Computed values

[DFT-r2SCAN] Ti_Hf near the a-HfO2/a-SiO2 interface, 0.4 Å into the amorphous HfO2 from interface 2, at a site bonded to 7 O (remark: one site in one model; a metastable level in HSE06; the glass itself may hold the carrier; not converged with the cell's size; the same calculation in HSE06 missed its lab check): E_t − E_v (-1/-2), a-HfO2 = 3.92 eV
[DFT-r2SCAN] hydrogen interstitial near the heterointerface of an amorphous HfO2 film on amorphous Al2O3, 0.8 Å into the amorphous Al2O3 from interface 2, bonded to 1 O at charge +1, bonded to 2 Hf at charge -1 (remark: one site in one model; a metastable level in HSE06; the H stays a proton, with its electrons on the stack's own atoms; a charge may be bound only by the small cell; its depth differs with its charge; the same calculation in HSE06 missed its lab check): E_t − E_v (+1/0), a-HfO2 = 4.10 eV